Computed values

Formula	Symmetry	Case	Functional	Curie-Weiss temperature from linear response [K]	Linear-response magnon bandwidth W [meV]
Mn-Co compound MnCo	Pm-3m, cubic	transition: Curie	PBE linear response	693	529